formula  space group  case  method  remark  result  measured
cubic Li₃Ag  Fm3̄m  -  PBEsol  -  formation energy -0.13 eV/atom  -
orthorhombic RuCo₂Si₆  Immm  at 10 GPa  PBEsol  -  lattice constant a 3.717 Å; lattice constant b 5.536 Å; lattice constant c 11.04 Å; density 5.661 g/cm³; mean distance to the nearest neighbour 2.283 Å; shortest distance from Ru to its first shell of neighbours 2.395 Å  -
trigonal ordered InTe₀.₅Se₀.₂₅S₀.₂₅  P3m1  +1.5% biaxial strain in the (0001) plane  PBE+D3(BJ)  -  energy relative to the unstrained cell 2.684 meV/atom; mean in-plane stress, positive in tension 0.906 GPa  -
trigonal Ga₅InN₆  P3m1  -0.5% biaxial strain in the (0001) plane  GFN1-xTB (tight binding)  -  energy relative to the unstrained cell 0.421 meV/atom; mean in-plane stress, positive in tension -0.991 GPa  -
orthorhombic TiTaS₄  Cmmm  -  MACE-MPA-0 (machine-learned potential)  doubtful: the cell is unstable against strain in DFT  bulk modulus 77 GPa  -
Sn2Si4C3Ge3  P3m1  at 1 GPa  rev-vdW-DF2  -  density of states within about 0.4 eV of the Fermi level 0.267 states/eV per atom  -
zincblende scandium nitride  F4̄3m  -  PBE0  -  calculated smallest direct gap 4.398 eV  ScN (rock-salt, Fm-3m): smallest direct gap 2.1 eV
monoclinic Pt₄Pd₃NiSi₈  Pm  +3% biaxial strain in the (001) plane  r2SCAN  -  lattice constant a 6.175 Å; lattice constant b 3.624 Å; lattice constant c 10.80 Å; density 9.504 g/cm³; mean distance to the nearest neighbour 2.413 Å; shortest distance from Ni to its first shell of neighbours 2.361 Å  -
rhombohedral In₆AlP₃Sb₄  R3m  -  r2SCAN  -  calculated band gap 0.00 eV  -
rhombohedral Mg₂LaPt₉  R3̄m  -  PET-OMat-S (machine-learned potential)  -  shear modulus (Hill average) 30.22 GPa; Young's modulus (Hill average) 85.31 GPa; elastic constant C11 242.1 GPa; elastic constant C12 127.2 GPa; elastic constant C13 106.5 GPa; elastic constant C33 284.6 GPa  -
CdZnO2  P-4m2  +2.4% biaxial strain in the (001) plane, other dimensions held  PET-MAD-S 1.6 (machine-learned potential)  -  lowest optical phonon at the zone centre (negative if imaginary) 107.6 cm⁻¹  -
HfSnS₂Se₂  -  two-dimensional crystal, -2% uniaxial strain in its plane, at right angles to a shortest lattice vector  HSE06  doubtful  ionization energy 6.57 eV  -